Calculated properties

| Crystal | Space group | Functional | Average distance from the Ag site to its 14 nearest neighbors [Å] |
|---|---|---|---|
| monoclinic Rh4NiAgAl6 | C2/m | DFT (r2SCAN) | 2.785 |